{"compound": "gaseous GeH3(OMe)", "system": "name: methoxygermane", "method": "ωB97M-V//ωB97X-D3(BJ)", "remark": "not checked against measurements", "vertical ionisation energy (VIE) [eV]": 10.13, "adiabatic ionization energy [eV]": 9.52}
{"compound": "wurtzite AlN with Ca on 4.17% of the cation sites and Ti on 4.17% of the cation sites", "system": "stress-free, one quasi-random Al44Ca2Ti2N48 cell", "method": "HSE06", "low-frequency dielectric constant for E ⊥ c, clamped cell": 8.24, "static dielectric constant along c at fixed strain": 10.02}
{"compound": "Hf_In defect near the interface between amorphous HfO₂ and the amorphous In₂O₃ beneath it", "system": "3.0 Å into the amorphous In2O3 from interface 1", "method": "r2SCAN", "remark": "one site in one model; a metastable level in HSE06; the glass itself may hold the carrier; includes a wider rearrangement of the stack; the same calculation in HSE06 missed its lab check", "(+3/+2) charge transition level above the a-In₂O₃ VBM [eV]": 0.66}
{"compound": "β-gallium sesquioxide", "system": "Crᵢ", "method": "r2SCAN", "remark": "a lower state may be missing", "number of unpaired electrons (q = +4)": 2, "number of unpaired electrons (q = +3)": 3, "number of unpaired electrons (q = +1)": 5, "number of unpaired electrons (q = 0)": 4, "μ_Cr in the PAW sphere at defect charge state q = +4 [Bohr magnetons]": 1.93, "μ_Cr in the PAW sphere at defect charge state q = +3 [Bohr magnetons]": 2.60}
{"compound": "the gas-phase ion-pair formation e⁻ + SnH2F → SnH2⁺ (as loosely held pieces) + F⁻ + e⁻", "method": "CCSD(T)//ωB97X-D3(BJ)", "remark": "not checked against measurements", "thermochemical reaction threshold ΔE(0 K) [eV]": 8.26}
{"compound": "O_N substitution in the TiN(001)/amorphous Ta₂O₅/TiN(001) sandwich", "system": "4.2 Å inside the electrode from interface 1, at a site bonded to 6 Ti, 8.6×10¹³ per cm²", "method": "PBEsol", "remark": "one site in one model; not checked against measurements", "formation energy with the electron reservoir at the electrode Fermi level and O₂ and N₂ molecules as the atomic reservoirs [eV]": -1.66}
{"compound": "decomposition of adsorbed Mo(HF)N to adsorbed MoN and HF over the Mo/N-terminated (001) surface of β-Mo₂N", "method": "RPBE//rev-vdW-DF2", "remark": "the top lies below the separated reactants or products", "barrier height from the adsorbed reactant to the transition state [eV]": 0.24}
{"compound": "Ti–I bond cleavage in adsorbed TiI, leaving Ti* and I*, on Al₃Ti(110) with Al termination", "method": "harmonic transition-state theory on RPBE//rev-vdW-DF2", "log10 of the forward rate constant in s⁻¹ at 200 °C": 2.2, "log10 of the forward rate constant in s⁻¹ at 300 °C": 4.0, "log10 of the forward rate constant in s⁻¹ at 400 °C": 5.2, "common logarithm of the rate constant of the back reaction in s⁻¹ per site, at 300 °C and unit coverages": 11.6}
{"compound": "bilayer of a-SiO₂ on top of a-InGaZnO₄", "system": "Si atom (bonded to 1 F at 1.58 Å and 3 O at 1.58 to 1.66 Å; bonded to the added F; 1.5 Å into the amorphous SiO2 from the interface) at an O vacancy with added F (charge +1; 2.1 Å into the amorphous SiO2 from the interface) in a stack", "method": "PBEsol ΔSCF on HSE06 geometries", "remark": "atoms' shifts narrowly missed their lab check; one small model of the interface; includes a wider rearrangement of the stack; atoms move off their sites; the frozen core made Si's shifts 12% too large in test molecules", "Si 2p binding energy shift with respect to the same atom without the defect [eV]": 0.66, "Si 2p core-level shift in the initial-state approximation, with respect to the same atom in the absence of the defect [eV]": 0.58, "final-state contribution to the Si 2p core-level shift relative to the same atom without the defect [eV]": 0.08}
{"compound": "calcium- and tantalum-codoped wurtzite GaN, with 33.3% and 16.7% of cation sites occupied, respectively", "system": "stress-free, one quasi-random Ga24Ca16Ta8N48 cell", "method": "r2SCAN", "remark": "the same calculation in r2SCAN+rVV10 missed its lab check", "high-frequency dielectric constant perpendicular to the c axis": 5.76, "extraordinary component of the high-frequency dielectric tensor, E ∥ c": 5.81}
{"compound": "gas-phase dissociation InH2(NHtBu)⁻ → InH2⁻ + NHtBu", "method": "ωB97M-V//ωB97X-D3(BJ)", "remark": "not checked against measurements", "E_diss at 0 K [eV]": 2.06}
{"compound": "LaCl(NCO)⁻ formation by electron attachment to gas-phase LaCl₂(NCO) with loss of a neutral chlorine atom", "method": "B2GP-PLYP-D3(BJ)//ωB97X-D3(BJ)", "remark": "not checked against measurements", "thermochemical reaction threshold ΔE(0 K) [eV]": 3.91}
{"compound": "H₃PO₄-mediated Si–N bond breaking with H₃O⁺ participation in the Si(NHSiH₃)₂F-NHSiH₃ cluster model of SiN_x in aqueous media", "system": "3 further explicit waters, etchant at 1 mol/L, its parts already together, an alternative to the lowest path found, associative path", "method": "r2SCAN-D4/SMD//B3LYP-D4", "remark": "this method missed its lab check; ωB97M-V's Si-N barriers are far below those from measured etch rates", "activation free energy at 25 °C (largest rise from the reactants or any earlier minimum) [kJ mol⁻¹]": 36.7}
{"compound": "pair of neutral Sc and Sb atoms in vacuum", "system": "lowest electronic state found, spin-unrestricted", "method": "scalar-relativistic r2SCAN", "N↑ − N↓ at 0.25 Å separation": 2, "N↑ − N↓ at 0.3 Å separation": 2, "N↑ − N↓ at 0.35 Å separation": 2, "N↑ − N↓ at 0.4 Å separation": 0.00, "N↑ − N↓ at 0.45 Å separation": 0.00, "N↑ − N↓ at 0.5 Å separation": 2}
{"compound": "Mn occupying an interfacial Ti site in the coherent C54 TiSi₂(001)/O-terminated α-quartz SiO₂(0001) heterostructure", "system": "one solute atom per 0.59 nm², matched at 1:1 surface cells, rotated by 0.1°, SiO2 strained by -2.9% and -3.4%, with a the shortest axis and c the longest", "method": "RPBE", "remark": "not checked against measurements; an idealized interface, with no sites tried inside the SiO2", "lowest segregation energy, referenced to a substitutional site in bulk TiSi₂ (negative values favour segregation) [eV]": -0.38}
{"compound": "gas-phase reaction Zr(NMe2)(OH)3 → Zr(OH)3 + NMe2", "method": "a collision-limit estimate on r2SCAN-D4//PBE0-D3(BJ)", "remark": "not checked against measurements", "upper bound on log10(k∞/s⁻¹) at 200 °C": -18.0, "upper bound on log10(k∞/s⁻¹) at 300 °C": -11.6, "upper bound on log10(k∞/s⁻¹) at 400 °C": -7.2}